{"formula": "ordered Zr₀.₅Ti₀.₅TaSi₂", "sg": "Pmmm, #47", "xc": "r²SCAN", "near-Fermi-level density of states (DOS, window half-width ≈ 0.2 eV) [states/eV per atom]": 0.423}
{"formula": "AgSnAs", "sg": "P4₂/mmc, #131", "xc": "PBE", "near-Fermi-level density of states (DOS, window half-width ≈ 0.2 eV) [states/eV per atom]": 0.309}
{"formula": "ordered Hf₀.₅Ti₀.₅N", "sg": "P4/mmm, #123", "case": "biaxial ε∥ = -1%, (001) plane", "xc": "revPBE", "near-Fermi-level density of states (DOS, window half-width ≈ 0.2 eV) [states/eV per atom]": 0.427, "avg. Fermi velocity vF [10⁵ m/s]": 7.025, "strain energy Es [meV per atom]": 4.374, "average in-plane stress (tensile positive) [GPa]": -6.317}
{"formula": "Sc₂AgSiN₄", "sg": "P6̄m2, #187", "xc": "vdW-DF-C09", "remark": "doubtful", "near-Fermi-level density of states (DOS, window half-width ≈ 0.2 eV) [states/eV per atom]": 0.171}
{"formula": "ordered NiGe₀.₂₅Si₀.₇₅", "sg": "R3, #146", "case": "biaxial ε∥ = -0.5%, (112̄0) plane", "xc": "PBE", "near-Fermi-level density of states (DOS, window half-width ≈ 0.2 eV) [states/eV per atom]": 0.335}
{"formula": "ScVIr₆B", "sg": "F4̄3m, #216", "case": "keeping the ScNbIr₆B lattice", "xc": "PBE", "near-Fermi-level density of states (DOS, window half-width ≈ 0.2 eV) [states/eV per atom]": 0.569, "spin polarization near the Fermi level [%]": 33.10, "max. atomic spin moment ms [μB]": 0.660}
{"formula": "AuAgGa₂", "sg": "Fm3̄m, #225", "case": "12 GPa", "xc": "PBE", "near-Fermi-level density of states (DOS, window half-width ≈ 0.2 eV) [states/eV per atom]": 0.379, "avg. Fermi velocity vF [10⁵ m/s]": 10.66}
{"formula": "NbMoS₄", "sg": "P6̄m2, #187", "case": "biaxial ε∥ = +3%, (0001) plane", "xc": "GFN1-xTB (tight binding)", "near-Fermi-level density of states (DOS, window half-width ≈ 0.2 eV) [states/eV per atom]": 0.788, "strain energy Es [meV per atom]": 15.62, "average in-plane stress (tensile positive) [GPa]": 4.531}
{"formula": "AgCuAl", "sg": "P3m1, #156", "case": "9 GPa", "xc": "LAK", "near-Fermi-level density of states (DOS, window half-width ≈ 0.2 eV) [states/eV per atom]": 0.283, "avg. Fermi velocity vF [10⁵ m/s]": 9.651}
{"formula": "L10 TiGa", "sg": "P4/mmm, #123", "xc": "PBEsol", "near-Fermi-level density of states (DOS, window half-width ≈ 0.2 eV) [states/eV per atom]": 0.699, "avg. Fermi velocity vF [10⁵ m/s]": 4.253}
{"formula": "V₂NbN₃", "sg": "P6̄, #174", "xc": "WC", "near-Fermi-level density of states (DOS, window half-width ≈ 0.2 eV) [states/eV per atom]": 0.291}
{"formula": "CuSnO₂", "sg": "P4mm, #99", "xc": "revPBE", "near-Fermi-level density of states (DOS, window half-width ≈ 0.2 eV) [states/eV per atom]": 0.426, "avg. Fermi velocity vF [10⁵ m/s]": 3.423}